| compound | system | method | remark | kinetic energy of the remaining atoms at the end of the simulation (109 fs) [eV] | final ΔE_pot (t = 109 fs) [eV] | energy dissipated by the damping representing the surrounding solid by the end of the 109 fs run [eV] |
|---|---|---|---|---|---|---|
| Si(100)-(2×1) surface with all dimers doubly occupied by H (one per dimer atom) | one impact of a neutral 25 eV H atom, impinging normally, impact parameters 1.92 Å (Si, 1.2 Å below the top) and 0.14 Å (Si, 2.5 Å below the top), slab 0 K | r²SCAN molecular dynamics | the pseudopotentials make the closest collision's repulsion too low; one trajectory, not a mean | 2.59 | 2.09 | 0.05 |